First-principles data

hexagonal Bi$_2$TiZr$_6$ (P$\bar{6}$2m), hafnium on the zirconium site (Hf$_{\mathrm{Zr}}$) (14-fold site), doped with 16.7% hafnium by r2SCAN meta-GGA => density of states N(E) averaged over approximately E$_F$ ± 0.4 eV 0.714 states/eV per atom
trigonal Ga$_2$Cu$_3$NiHf$_2$ (P3m1) by r²SCAN-L => density of states N(E) averaged over approximately E$_F$ ± 0.4 eV 0.439 states/eV per atom
trigonal Ti$_3$S$_4$Se$_2$ (P3m1), arsenic on the selenium site (As$_{\mathrm{Se}}$) (site 2 of 2), substituted fraction x = 1/8 by rVV10 => substitution energy E$_{sub}$ 1.5 eV
hexagonal WB$_4$ (P6$_3$/mmc), (10$\bar{1}$0) surface, 7.6 Å thick layer by r2SCAN meta-GGA => theoretical E$_{gap}$ 0.0 eV
chalcopyrite AgGaS2 (I-42d), Ge substituting for S, 1 in 16 by DD-PBE0 (remark: doubtful) => theoretical largest spacing between adjacent energy levels near the Fermi level 0.870 eV [measured: undoped AgGaS2 (I-42d): band gap 2.7 eV (300 K, thermal gap)]
ScCo6Ge4Si2 (P6/mmm), (10-11) surface, 3.7 Å film by DFT (PBEsol) => surface energy 1.9 J/m^2
rhombohedral Al$_2$PtBa (R3m), (11$\bar{2}$0) surface, 8.7 Å thick layer by r2SCAN meta-GGA => mean nearest-neighbor separation 2.687 angstrom, film thickness t from the outermost nuclear positions 7.682 angstrom, shortest interatomic distance 2.461 angstrom
trigonal Fe$_2$RuBa$_3$O$_9$ (P$\bar{3}$m1) by r2SCAN meta-GGA => atomic volume 13 Å^3/atom